DFT results

| Crystal | Symmetry | Functional | Result |
|---|---|---|---|
| SnScCuTeSe2 | Cmcm | HSE06 | calculated electronic band gap 0.4 eV |
| SnCuTi4N2 | P-6m2 | r²SCAN | volume 13 Å3/atom |